Simulation summary

amorphous InGaZnO4 of low density (5.24 g/cm³), Zn atom (bonded to 4 O at 1.90 to 2.07 Å), defect-free, quenched sample 4
functional: HSE06 on r²SCAN geometries
remark: such values missed their lab check; a learned potential made the glass
quadrupole coupling C_Q of ⁶⁷Zn: 16.6 MHz